Computed values

When the recoil ejection of HF from the surface of β-Si₃N₄(0001) with 6.0 NH₂ and 6.0 NH per nm², after adding 1.3 HF per nm² (kick along the outward normal to the group HF as a whole, which has no covalent bonds to the surface and whose F lies 0.94 Å below the highest atom, 1.50 nm² cell at 0 K, one trajectory after a recoil of 1.511 eV) is calculated with r2SCAN molecular dynamics (remark: may be off, as the trajectory didn't conserve energy well), the z(14.8 fs) − z(0) for HF is 0.550 angstrom, the z(29.8 fs) − z(0) for HF is 1.04 angstrom, the z(46.3 fs) − z(0) for HF is 1.52 angstrom, the z(65.78 fs) − z(0) for HF is 2.01 angstrom, the z(88.13 fs) − z(0) for HF is 2.51 angstrom and the z(113.03 fs) − z(0) for HF is 3.02 angstrom.